Simulation summary

Within r²SCAN, tetragonal VFeRhIr [I-4m2, #119] is found to have an electric field gradient (EFG) V$_{zz}$ at iridium nuclei of 11.9 ×10²¹ V/m², an iridium electric field gradient (EFG) asymmetry parameter of 0.00, an unsigned quadrupole coupling constant (QCC) of Ir of 235 MHz and a highest-frequency Ir NQR line of 118 MHz.

Sr on La's site next to a vacancy of O in rhombohedral LaAlO3 [R-3c] was studied in r²SCAN (remark: a level of Sr_La–v_O may be missing), where its transition level ε(0/+1) measured from the VBM equals 2.95 eV and its acceptor ionization energy (-1/0) equals 3.42 eV.

Within r²SCAN, Ca4Ir2Zn3 [C2/m] is found to have an electric field gradient (EFG) V$_{zz}$ at iridium nuclei of 19.5 ×10²¹ V/m², an iridium electric field gradient (EFG) asymmetry parameter of 0.61, an unsigned quadrupole coupling constant (QCC) of Ir of 385 MHz and a highest-frequency Ir NQR line of 204 MHz.

orthorhombic Tl$_2$HgCl$_3$F [Immm, #71] was studied in r²SCAN+rVV10, where its electric field gradient (EFG) V$_{zz}$ at mercury nuclei equals -6.37 ×10²¹ V/m², its mercury electric field gradient (EFG) asymmetry parameter equals 0.44, its unsigned quadrupole coupling constant (QCC) of Hg equals 59.6 MHz and its highest-frequency Hg NQR line equals 30.7 MHz.